Sr<sub>2</sub>PtIn<sub>2</sub> in C2/m was studied in r2SCAN meta-GGA, where its principal component of the electric field gradient at the platinum site equals -15.3 ×10²¹ V/m² and its Pt-site field-gradient asymmetry parameter equals 0.58. Within HSE06 hybrid DFT, Al vacancy in Hf2Pd2AlSb in I-42d is found to have a trap level E<sub>t</sub> − E<sub>v</sub> (3+/2+) of 0.07 eV, a trap depth E<sub>c</sub> − E<sub>t</sub> (3+/2+) of 0.61 eV, a trap level E<sub>t</sub> − E<sub>v</sub> (2+/+) of 0.22 eV, a trap depth E<sub>c</sub> − E<sub>t</sub> (2+/+) of 0.47 eV, a trap level E<sub>t</sub> − E<sub>v</sub> (+/0) of 0.31 eV and a trap depth E<sub>c</sub> − E<sub>t</sub> (+/0) of 0.38 eV. Within r2SCAN+rVV10, the 197Au Mössbauer effect in TlAg<sub>2</sub>AuBr<sub>8</sub> in P-1 is found to have a ΔE<sub>Q</sub>(Au) of -0.57 mm/s, a principal component of the electric field gradient at the gold site of -5.24 ×10²¹ V/m² and an Au-site field-gradient asymmetry parameter of 0.41. The 197Au Mössbauer spectrum of CaAuGa in P-6m2 was studied in r2SCAN meta-GGA, where its ΔE<sub>Q</sub>(Au) equals 4.19 mm/s, its principal component of the electric field gradient at the gold site equals 39.5 ×10²¹ V/m² and its Au-site field-gradient asymmetry parameter equals 0.00. Within r2SCAN+rVV10, P2/c Lu2WO6(100) on I-42d ZnGeP2(100) is found to have a W<sub>sep</sub> of 0.77 J m-2 and an interface dipole of -1.07 eV. Within HSE06+SOC, BaSrZnAs<sub>2</sub> in Cmc2<sub>1</sub> is found to have an intrinsic b-axis thermopower at 600 K of 8 uV/K. Within r2SCAN meta-GGA, CaIrAs in P2<sub>1</sub>3 is found to have a principal component of the electric field gradient at the iridium site of 22.1 ×10²¹ V/m² and an Ir-site field-gradient asymmetry parameter of 0.00. Within HSE06+SOC, p-type transport in SrAs<sub>2</sub>O<sub>6</sub> in P-31m (remark: The holes are so heavy that they may hop rather than move in bands, which the calculation assumes) is found to have a S (300 K, doping 1e+18 cm⁻³) of 828 uV/K, a S (300 K, doping 1e+19 cm⁻³) of 630 uV/K, a S (300 K, doping 1e+20 cm⁻³) of 432 uV/K and a S (300 K, doping 1e+21 cm⁻³) of 238 uV/K. TiFeIr<sub>4</sub>Zn<sub>2</sub> in P4/mmm was studied in r2SCAN meta-GGA, where its principal component of the electric field gradient at the iridium site equals -3.03 ×10²¹ V/m², its Ir-site field-gradient asymmetry parameter equals 0.24, its size of the Ir NMR quadrupolar coupling C<sub>Q</sub> equals 59.8 MHz and its position of the highest-frequency peak in the iridium NQR spectrum equals 30.2 MHz. LaAs2 in P21/c was studied in HSE06+SOC, where its Seebeck coefficient at zero doping and 300 K with 1/τ(E) ∝ DOS(E) equals -28 uV/K. Within r2SCAN with HSE06 band edges, S on O's site in Gd2S3-type Y2O3 in Pnma (site 4c at 0.03 0.25 0.39, in the growth that favours it most) (remark: further charges may be stable) is found to have a formation energy at the VBM for charge state +2 of 0.18 eV. Within r2SCAN meta-GGA, CrFeCo<sub>2</sub> in P4/mmm is found to have a Curie–Weiss temperature of -669 K, a spin wave stiffness parameter D<sub>sw</sub> of 3390 meV Å² and a magnetic exchange stiffness (A<sub>ex</sub>) of 54 pJ/m. VCrRhPt in I-4m2 was studied in r2SCAN+SOC, where its magnetocrystalline anisotropy constant equals -1.44 MJ/m³ and its magnetocrystalline anisotropy energy equals -0.25 meV per magnetic atom. Within r2SCAN meta-GGA, a Ta<sub>3</sub>Co/a-SiO<sub>2</sub> stack (remark: a learned potential made the glass) is found to have a work of separation with slabs frozen at the interface geometry of 2.016 J m-2. Within r2SCAN+rVV10, LiTeI<sub>4</sub> in Cccm is found to have a light transmittance τ<sub>v</sub> of a 10 nm layer of 56 %. Within r2SCAN meta-GGA, the 193Ir Mössbauer spectrum of DyIrGe2 in Immm is found to have a ΔE<sub>Q</sub>(Ir) of -2.57 mm/s, a principal component of the electric field gradient at the iridium site of -15.3 ×10²¹ V/m² and an Ir-site field-gradient asymmetry parameter of 0.75. Substitutional Mn on the Y site in scheelite-type VYO4 (in the growth that favours it most) was studied in r2SCAN with HSE06 band edges, where its formation energy at the VBM for charge state +3 equals -1.06 eV and its formation energy at the VBM for charge state 0 equals 1.51 eV. Within r2SCAN+rVV10, orthorhombic Pd<sub>3</sub>S(001) on pyrochlore Gd<sub>2</sub>Sn<sub>2</sub>O<sub>7</sub>(110) is found to have an interface dipole of 0.92 eV. N-type conduction in Ge<sub>3</sub>As<sub>2</sub>Te<sub>6</sub> in R3m was studied in r2SCAN+SOC (remark: The undoped crystal's own electrons and holes change the coefficient by 10 μV/K or more up to 10²⁰ per cm³ at 300 K, up to 10²⁰ at 600 K and up to 10²¹ at 900 K, and the second set's often at heavier doping and lower temperature too. Those values, of which some even have their sign reversed, hang on the overlap, and on giving electrons and holes the same relaxation time. r2SCAN can close a real gap. HSE06 gives these bands no gap), where its max. power factor/τ (T = 300 K) equals 7.3 ×10¹⁰ W/(m K² s), its max. power factor/τ (T = 600 K) equals 11 ×10¹⁰ W/(m K² s) and its max. power factor/τ (T = 900 K) equals 15 ×10¹⁰ W/(m K² s). Na<sub>5</sub>CoO<sub>2</sub>S in P4/mmm was studied in r2SCAN meta-GGA, where its formation energy relative to the convex hull equals 0.0 meV per atom. Within r2SCAN meta-GGA, the 193Ir Mössbauer spectrum of FeCo14Ir in Amm2 is found to have a ΔE<sub>Q</sub>(Ir) of 0.91 mm/s, a principal component of the electric field gradient at the iridium site of 5.59 ×10²¹ V/m² and an Ir-site field-gradient asymmetry parameter of 0.58. Fe<sub>4</sub>Ni<sub>7</sub>Ir in P-1 was studied in r2SCAN meta-GGA, where its principal component of the electric field gradient at the iridium site equals -3.88 ×10²¹ V/m², its Ir-site field-gradient asymmetry parameter equals 0.23, its size of the Ir NMR quadrupolar coupling C<sub>Q</sub> equals 76.6 MHz and its position of the highest-frequency peak in the iridium NQR spectrum equals 38.6 MHz. Within r2SCAN with HSE06 band edges, Hf-site Sc (ScHf) in rutile hafnium oxide (at the chemical potential limit most favorable to the defect) is found to have a formation energy ΔE<sub>f</sub> with the Fermi level at the center of the bandgap of -0.40 eV. Within HSE06+SOC, Sr6SbP3 in P21/m is found to have a 600 K thermoelectric power (TEP) without doping of -328 uV/K.